Computed values

[HSE] Ta3Mo2Co in P4/mmm: lowest optical phonon at the zone centre (negative if imaginary) = 59.14 cm⁻¹
[HISS] A15 V₃Ir, +2.25% shear strain between [001] and [110]: lowest optical phonon at the zone centre (negative if imaginary) = 151.1 cm⁻¹